Computed values

uncovered Mo(110) vs. NH2/NH-terminated amorphous Si3N4 (4.3 and 4.3 per nm² respectively), initial uptake of Mo(CO)6 after the inhibitor trimethylamine (100 Pa; a layer with a one-molecule gap in each cell wherever it stays), precursor partial pressure 10 Pa
functional: transition-state theory on optB88-vdW//r²SCAN+rVV10 (no better than guessing on published processes)
remark: r2SCAN+rVV10 missed its lab check on sticking probabilities; first steps on ideal surfaces, not a film's selectivity; one patch of a glass that a learned potential made; the slab has a lower form; this approach missed its lab check on selectivity; uptake on Mo(110) is rough
lg of the substrate-to-substrate uptake rate ratio, Mo(110) divided by Si3N4, T = 150 °C: 10.4
lg of the substrate-to-substrate uptake rate ratio, Mo(110) divided by Si3N4, T = 250 °C: 9.2
lg of the substrate-to-substrate uptake rate ratio, Mo(110) divided by Si3N4, T = 350 °C: 8.4